{"formula": "NdRu2Ir2B4", "sg": "P-4", "xc": "r2SCAN+rVV10", "density [g/cm³]": 11.34, "energy above competing phases [meV/atom]": 13, "states at Fermi level [per eV per atom]": 0.39}
{"formula": "BaSrO2", "sg": "Pmmn", "xc": "r2SCAN", "density [g/cm³]": 5.55, "energy above competing phases [meV/atom]": 22, "cohesive energy [eV/atom]": 5.22}
{"formula": "V3Sn", "sg": "Cmcm", "xc": "r2SCAN", "density [g/cm³]": 7.20, "energy above competing phases [meV/atom]": 52, "cohesive energy [eV/atom]": 4.41, "states at Fermi level [per eV per atom]": 0.76}
{"formula": "RhHg2", "sg": "P4/mmm", "xc": "r2SCAN+rVV10", "density [g/cm³]": 13.33, "energy above competing phases [meV/atom]": 0, "cohesive energy [eV/atom]": 2.46, "states at Fermi level [per eV per atom]": 0.29}
{"formula": "K2LiCuSi4", "sg": "Ama2", "xc": "r2SCAN", "density [g/cm³]": 2.06, "energy above competing phases [meV/atom]": 67, "cohesive energy [eV/atom]": 3.33}
{"formula": "LaAl2Si2", "sg": "P-3m1", "xc": "PBEsol", "density [g/cm³]": 3.89, "states at Fermi level [per eV per atom]": 0.38}
{"formula": "Sr19V12O49", "sg": "P3", "xc": "r2SCAN", "density [g/cm³]": 3.85, "energy above competing phases [meV/atom]": 38, "cohesive energy [eV/atom]": 5.95}
{"formula": "K2AuSb", "sg": "R3m", "xc": "r2SCAN+rVV10", "density [g/cm³]": 5.56, "energy above competing phases [meV/atom]": 110, "cohesive energy [eV/atom]": 2.59, "states at Fermi level [per eV per atom]": 0.03}
{"formula": "LuMgInGa", "sg": "Pmmm", "xc": "PBEsol", "density [g/cm³]": 7.73, "states at Fermi level [per eV per atom]": 0.29}
{"formula": "cubic CsSnBr3", "sg": "Pm-3m", "xc": "r2SCAN", "density [g/cm³]": 4.13, "energy above competing phases [meV/atom]": -4, "cohesive energy [eV/atom]": 2.94}
{"formula": "Nb2BeN", "sg": "Cmcm", "xc": "r2SCAN", "density [g/cm³]": 7.31, "energy above competing phases [meV/atom]": 117, "cohesive energy [eV/atom]": 6.09, "states at Fermi level [per eV per atom]": 0.31}
{"formula": "Sc2PI2", "sg": "P-3m1", "xc": "LDA", "density [g/cm³]": 5.00, "states at Fermi level [per eV per atom]": 0.31}